crystal  case  theory  remark  Bader charge transfer from defect to electrode, in electrons gained by the electrode  Bader charge on O [e]
interstitial O atom in a TiN(001)/amorphous HfO2/TiN(001) structure with 5.2 O/nm² added  4.3 Å from the electrode's outer plane at interface 1, in the amorphous HfO2, 8.6×10¹³ per cm²  LAK  one site in one model  -0.71  -1.25